First-principles data

MACE-MPA-0 (machine-learned potential) run on ZrTiSi2 (Pmmm, #47), pressure: 9 GPa (remark: doubtful: it relaxed to a cell whose proportions differ from the given one's by over 8%) finished: V/N = 14.9 A^3/atom
DFT (PBE) run on CdHg2ZnTe4 (Pmm2, #25), uniaxial [001] strain of -2.4% finished: E(ε) − E(0) = 1.519 meV/atom, σ_uniaxial (tensile > 0) = -0.542 GPa
PBE+U run on Rb2MnCoF6 (P4/mmm) finished: magnetic moment per atom = 0.20 μ_B/atom
revPBE run on TaOSe (Pmn21) finished: calculated VBM–CBM gap = 0.00 eV
SevenNet-l3i5 (machine-learned potential) run on CrTeMoO9 (Amm2) finished: V/N = 13.8 A^3/atom
r2SCAN meta-GGA run on Co3InFeO6 (Cm, #8) finished: magnetic moment per atom = 0.00 μ_B/atom
TPSS run on ScCoO3 (P4mm, #99), pressure: 3 GPa finished: N(E) within ~0.2 eV of EF = 0.336 states/eV per atom, largest atomic spin magnetic moment = 1.493 μB
DFT (PBEsol) run on ZnReS4 (P2/m) finished: ρ_calc = 6.326 g cm⁻³, nearest-neighbor distance averaged over all atoms = 2.290 Å, unit cell dimension a = 4.726 Å, b = 3.663 Å, lattice parameter c = 5.760 Å, conventional unit cell angle β = 90.93 degrees
r2SCAN meta-GGA run on Al2TaCo3 (Cm, #8) finished: magnetic moment per atom = 0.52 μ_B/atom
PBE+D3(BJ)+U run on MgCdZn2S4 (P3m1, #156), uniaxial [11-20] strain of +1.5% finished: calculated direct band gap = 1.858 eV
DFT (PBEsol) run on GeSi2 (Imma), at 3 GPa finished: calculated direct band gap = 0.795 eV
mBJ run on rutile-type CoF2, with the lattice vectors of MnF2 finished: calculated VBM–CBM gap = 6.19 eV